DFT results

Sc8Si4TeSe3 (R-3m) by PBEsol -> heat of formation -1.15 eV/atom
YWN3 (C2/m) by MS-PBEl (remark: doubtful: it includes the strain energy of another functional's geometry) -> heat of formation -0.84 eV/atom
Cu3AgBr2Cl6 (Cm) by r2SCAN+D3(BJ) -> heat of formation -0.66 eV/atom
MnNiSe3S (Cm) by GAM (remark: doubtful: it includes the strain energy of another functional's geometry) -> heat of formation 0.02 eV/atom
Lu4S3O4 (Amm2) by WC (remark: doubtful: it includes the strain energy of another functional's geometry) -> heat of formation -3.06 eV/atom
PdF4 (Cmce), 2D sheet, 1L by MS1 (remark: doubtful: it includes the strain energy of another functional's geometry) -> heat of formation -1.16 eV/atom
ScCuSe2 (P3m1) by HSE06 -> heat of formation -1.33 eV/atom
FePt2Ni8 (C2/m) by r2SCAN -> heat of formation -0.09 eV/atom
Cu8In (I4/mmm) by r2SCAN+rVV10+SOC -> heat of formation 0.01 eV/atom
Hf2S (P63/mmc) by PBEsol -> heat of formation -1.12 eV/atom
FrCuAs (C2/m) by r2SCAN+D3(BJ)-ATM+SOC (remark: doubtful: it includes the strain energy of another functional's geometry) -> heat of formation -0.32 eV/atom
Ag2GeS2Se (Cmc21) by PBEsol -> heat of formation -0.21 eV/atom
Sr4NiO6 (R-3c) by r2SCAN -> heat of formation -2.50 eV/atom
Co6PdPtNi (Cm) by vdW-DF2 (remark: doubtful: it includes the strain energy of another functional's geometry) -> heat of formation 0.13 eV/atom
BaS3 (Aea2) by r2SCAN+D4 -> heat of formation -1.35 eV/atom
KIrS2 (R-3m) by r2SCAN+D3(BJ) -> heat of formation -0.96 eV/atom